Computed values

crystal  symmetry  case  functional  result
NaTi2VSe4  P-3m1  element: Na  r2SCAN+rVV10  mean binding energy of sodium in the compound 1.52 eV per atom; average voltage for complete sodium deintercalation 1.52 V; volume change upon sodium uptake relative to the sodium-free structure 12.3 %; ΔE vs. competing phases (all Na extracted) 85 meV/atom; average Na binding energy 1.52 eV
Na6Cu9(PO4)8  P-1  -  r²SCAN  mean binding energy of sodium in the compound 4.65 eV per atom; volume change upon sodium uptake relative to the sodium-free structure 7.7 %; average voltage for complete sodium deintercalation 4.65 V; ΔE vs. competing phases (all Na extracted) 87 meV/atom; energy above hull after full Na removal 87 meV/atom